r2SCAN+rVV10 run on orthorhombic C8H17Cl4N3O4Sn (Ima2, orthorhombic) finished: 2p orbital population per N atom (occupied states) = 3.6, band center ε_2p − E_VBM of occupied N states = -6.35 eV, 1s orbital population per H atom (occupied states) = 0.6, band center ε_1s − E_VBM of occupied H states = -5.35 eV, 5s orbital population per Sn atom (occupied states) = 0.9, band center ε_5s − E_VBM of occupied Sn states = -7.81 eV